Computed values

Q: What does DFT-PBEsol give for MnFePtPd in P4mm (remark: not the ground state)?
A: The ΔE_f is -0.10 eV per atom.

Task: estimate the SevenNet-0 (machine-learned potential) result for CdZnGa4O8 in C2/m.
Answer: ΔE_f -1.64 eV per atom

Q: What does DFT-PBEsol give for AlInN2 in Pm (Pm order with 56% unlike pairs) (remark: doubtful: the cells may differ in a second way, such as a distortion that only some of them made, so their differences needn't come from the stated change)?
A: The ΔE_f is -0.47 eV per atom.

Q: What does DFT-PBEsol give for Pr2O3 in P-3m1?
A: The ΔE_f is -3.44 eV per atom.
As measured, it has a formation enthalpy of -1833 kJ/mol, or -3.8 eV/atom (trigonal).